Calculated properties

formula	symmetry	functional	result
Ba<sub>2</sub>CoO<sub>6</sub>Pt	No. 164	HSE06	calculated energy gap 2.4 eV
HfNbTa<sub>2</sub>	No. 71	r2SCAN	ρλ along the worst axis 7.90 ×10⁻¹⁶ Ω m²
monoclinic PbCeF₆	P2/c, #13	r2SCAN	heat of formation -3.5 eV atom⁻¹
Cu3P4S3I3	Pnma	HSE06	calculated energy gap 2.5 eV
V3Fe5	Im-3m	r2SCAN	site-resolved magnetic moment (V) -1.34 μB
Pd<sub>2</sub>Ti<sub>3</sub>V<sub>3</sub>	No. 155	r2SCAN	mean atoms-in-molecules (AIM) charge on Ti 1.04 e; mean atoms-in-molecules (AIM) charge on V 0.31 e; mean atoms-in-molecules (AIM) charge on Pd -2.03 e
C<sub>11</sub>H<sub>12</sub>N<sub>2</sub>O<sub>2</sub>	No. 2	r2SCAN+rVV10	valence-band separation E<sub>v1</sub> − E<sub>v2</sub> 0.00 eV
Sr6Pd2Au	P-31m	r2SCAN	free-carrier plasma frequency 2.16 eV; root-mean-square Fermi velocity 3.46 ×10⁵ m/s; product of resistivity and mean free path 39.8 ×10⁻¹⁶ Ω m²; ħω_p,min 1.90 eV; largest intraband plasma frequency 2.27 eV; product of bulk resistivity and mean free path (ρ<sub>0λ</sub>) along the optimal axis 37.8 ×10⁻¹⁶ Ω m²